[PBEsol on HSE06 geometries] wurtzite GaN [P6_3mc], Fe–N complex (Fe_Ga–N_i), charge 0, spin 2, about Cs symmetry, nucleus: Ga with 4 N at 1.93 to 1.96 Å, 3.18 Å from the atom with the most spin, mean of 2 alike (remark: the isotropic part lacks core polarization): ⁶⁹Ga isotropic hyperfine coupling = 9.04 MHz, Ga-69 dipolar hyperfine constant A_dip (A∥ = A_iso + 2A_dip) = 1.14 MHz